Calculated properties

monoclinic ZrO2 (space group P21/c), Nb on Zr's site next to interstitial F, charge -2, spin 1, about C1 symmetry, nucleus: O with 2 Zr at 2.01 to 2.03 Å and 1 Nb at 2.10 Å, 2.1 Å from the atom with the most spin; HSE06; principal ¹⁷O hyperfine value (smallest in size): 1.33 MHz; principal ¹⁷O hyperfine value (middle in size): 3.11 MHz; principal ¹⁷O hyperfine value (largest in size): 5.89 MHz; core-polarization part of the isotropic ¹⁷O hyperfine coupling: 0.69 MHz
alpha-Al2O3 (space group R-3c), (Y_{Al} + O_{i}) complex, charge +1, spin 1/2, about C1 symmetry, nucleus: O with 3 Al at 1.85 to 1.98 Å and 1 Y at 2.31 Å, 3.34 Å from the atom with the most spin; HSE06; principal ¹⁷O hyperfine value (smallest in size): -4.25 MHz; principal ¹⁷O hyperfine value (middle in size): -4.32 MHz; principal ¹⁷O hyperfine value (largest in size): -29.0 MHz; core-polarization part of the isotropic ¹⁷O hyperfine coupling: 6.64 MHz
monoclinic HfO2, (W_{Hf} + Va_{O}) complex, charge +1, spin 1/2, on the O site with 4 Hf at a mean 2.20 Å, about C1 symmetry, nucleus: O with 1 W at 1.94 Å and 2 Hf at 2.13 to 2.16 Å, 1.94 Å from the atom with the most spin; HSE06; principal ¹⁷O hyperfine value (smallest in size): 7.64 MHz; principal ¹⁷O hyperfine value (middle in size): 11.0 MHz; principal ¹⁷O hyperfine value (largest in size): -13.6 MHz; core-polarization part of the isotropic ¹⁷O hyperfine coupling: 3.48 MHz